r2SCAN run on MoRhPt (I4mm) finished: resistivity–mean free path product along the worst axis = 18.4 ×10⁻¹⁶ Ω m²
r2SCAN+rVV10 run on Rb7O2I3 (Cmmm) finished: nearest-neighbour Rb–O distance = 2.62 angstrom, nearest-neighbour Rb–I distance = 3.74 angstrom
r2SCAN run on La2Fe2Si2B (C2/m) (remark: With all its spins parallel, the crystal lies 47 meV per spin above this order in r2SCAN, which is far less than in the model. So its spins don't follow the model, and none of these values can be relied on) finished: average iron spin moment with its induced spin polarisation included = 1.01 μB
r2SCAN+rVV10 run on C12H22Br2 (C2/c) finished: E above hull = 82 meV atom⁻¹, crystal binding energy relative to isolated atoms = 4.21 eV atom⁻¹, ρ = 1.76 g/cm³